First-principles data

α-alumina, pair made of zirconium incorporated on the aluminum sublattice and yttrium incorporated on the aluminum sublattice, in its lowest form at each charge by r2SCAN (remark: the supercell may bias an open shell's anisotropy; not checked against measurements) → minimum principal component of the elastic dipole tensor, charge state -1, Fermi level at the valence band maximum (positive for expansion) 35.2 eV, second-largest principal value of the elastic dipole tensor P_ij at q = -1 with the Fermi level at the valence band edge (positive sign for expansion) 48.0 eV, highest elastic dipole principal value for the defect with charge -1, Fermi level at the top of the valence band (expansion positive) 57.9 eV
4H-silicon carbide (space group P6₃mc), pair made of an interstitial nitrogen atom and chlorine incorporated on the carbon sublattice, in its lowest form at each charge by HSE06 (remark: not checked against measurements) → lowest principal value of the force dipole tensor at defect charge q = 0 (positive when it dilates the crystal) 10.1 eV, middle principal value of the elastic dipole tensor P_ij at q = 0 (positive = expands the crystal) 10.1 eV, largest principal value of the elastic dipole tensor in charge state 0 (positive for lattice expansion) 50.0 eV
monoclinic hafnium oxide (space group P2₁/c), pair made of tantalum incorporated on the hafnium sublattice and lanthanum incorporated on the hafnium sublattice, in its lowest form at each charge by r2SCAN (remark: the supercell may bias an open shell's anisotropy; not checked against measurements) → minimum principal component of the elastic dipole tensor, charge state +1, Fermi level at the valence band maximum (positive for expansion) 6.8 eV, second-largest principal value of the elastic dipole tensor P_ij at q = +1 with the Fermi level at the valence band edge (positive sign for expansion) 15.4 eV, highest elastic dipole principal value for the defect with charge +1, Fermi level at the top of the valence band (expansion positive) 22.8 eV